Calculated properties

We ran SevenNet-0 (machine-learned potential) on cubic O1 Pb1 S1 (P2$_{1}$3, #198) and found that its bulk modulus is 64 GPa. When tetragonal C1 N4 Nb8 (P4/mmm, #123) is calculated with PET-MAD-S 1.6 (machine-learned potential), the bulk modulus is 237 GPa. When trigonal Au1 Cu5 Sn6 (P$\bar{3}$1m, #162) is calculated with PET-OMat-S (machine-learned potential), the bulk modulus is 70 GPa. We ran EAM (force field) on trigonal Fe7 Ni2 (P$\bar{3}$m1, #164) and found that its bulk modulus is 200 GPa. We ran GGA-PBEsol on Al2SiGeO6 (P31m) and found that its bulk modulus is 144 GPa. When monoclinic S1 Si1 Te1 (P2$_{1}$/c, #14) is calculated with rev-vdW-DF2, the bulk modulus is 15 GPa. We ran GGA-PBEsol on tetragonal Al2 Ca1 Pt1 Zn1 (I4mm, #107) and found that its bulk modulus is 82 GPa. When rhombohedral Ge1 Sb2 Se6 Si1 (R3, #146) is calculated with r2SCAN+D3(BJ), the bulk modulus is 29 GPa. When Li2Sr2AsP (Pmc21) is calculated with GGA-PBEsol, the bulk modulus is 44 GPa. We ran GGA-PBEsol on orthorhombic Co1 Cr1 P2 (Pmc2$_{1}$, #26) and found that its bulk modulus is 207 GPa. When rhombohedral N7 V3 Zr4 (R3m, #160) is calculated with MACE-MPA-0 (machine-learned potential), the bulk modulus is 234 GPa. When cubic Ir1 Ni16 Rh3 W4 (P$\bar{4}$3m, #215) is calculated with MACE-MPA-0 (machine-learned potential), the bulk modulus is 300 GPa. When orthorhombic Cu2 Ga1 Ni3 (Cmmm, #65) is calculated with MACE-MPA-0 (machine-learned potential), the bulk modulus is 160 GPa. When trigonal Hf1 N4 Nb2 Zr1 (P3m1, #156) is calculated with GGA-PBEsol, the bulk modulus is 302 GPa. We ran SevenNet-0 (machine-learned potential) on PdGaO2 (R-3m) and found that its bulk modulus is 170 GPa. We ran PET-OMat-S (machine-learned potential) on trigonal Ni2 Pd1 (P$\bar{3}$m1, #164) and found that its bulk modulus is 187 GPa. When tetragonal Fe5 Ni2 Pd2 Pt1 (P4mm, #99) is calculated with GGA-PBEsol, the bulk modulus is 212 GPa. When Si6Ge5C (P31m) is calculated with r²SCAN, the bulk modulus is 97 GPa. When hexagonal C2 P1 Sn1 Ta4 (P$\bar{6}$m2, #187) is calculated with PET-MAD-S 1.6 (machine-learned potential), the bulk modulus is 166 GPa. When orthorhombic B4 Co2 Ta1 (Immm, #71) is calculated with GGA-PBEsol, the bulk modulus is 317 GPa. We ran GGA-PBEsol on NbW2Mo8 (C2/m) and found that its bulk modulus is 280 GPa. We ran r²SCAN on tetragonal Al2 Ir4 Mg1 Zn1 (I4/mmm, #139) and found that its bulk modulus is 222 GPa. We ran GGA-PBEsol on monoclinic Cu1 Mg11 Y1 (C2/m, #12) and found that its bulk modulus is 43 GPa. When monoclinic Co3 Ni2 Pt1 (C2/m, #12) is calculated with PET-OMat-S (machine-learned potential), the bulk modulus is 180 GPa. We ran GGA-PBEsol on tetragonal S1 Se1 Zn2 (I$\bar{4}$2d, #122) and found that its bulk modulus is 72 GPa. We ran GGA-PBEsol on tetragonal Ag1 Cu1 Ge2 Sr1 (I$\bar{4}$m2, #119) and found that its bulk modulus is 77 GPa. When rhombohedral Hg1 Mg2 Se5 Zn2 (R3m, #160) is calculated with PET-OMat-S (machine-learned potential), the bulk modulus is 47 GPa. We ran PET-OMat-S (machine-learned potential) on tetragonal Ag2 Pd1 Sc3 (P4/mmm, #123) and found that its bulk modulus is 86 GPa. We ran Stillinger-Weber (force field) on ZnCdHg6Te8 (Pm) and found that its bulk modulus is 44 GPa. When tetragonal Br5 Cs2 In1 (P4/mmm, #123) is calculated with vdW-DF3-opt2, the bulk modulus is 13 GPa. When monoclinic Al1 Cu1 Ga1 La1 Pt4 (P2/m, #10) is calculated with PET-OMat-S (machine-learned potential), the bulk modulus is 129 GPa. We ran PET-OMat-S (machine-learned potential) on orthorhombic Ge2 Pd2 Pt1 Si1 Ti3 (Amm2, #38) and found that its bulk modulus is 158 GPa.